Simulation summary

Task: estimate the B3LYP-D4/C-PCM with 12 explicit outer waters result for the monoanion [Co(HO2)3(H2O)3]⁻ in water solution (octahedral, quartet, ligand bound by 3 O, protonated at O ×3; ligand, in any protonation state: peroxide).
Answer: mean cobalt–ligand oxygen bond length 2.066 Å, d_avg(Co–OH₂) 2.202 Å, no. of H-bonds donated to outer H₂O 5 and total number of HBs accepted from the outer solvating waters 8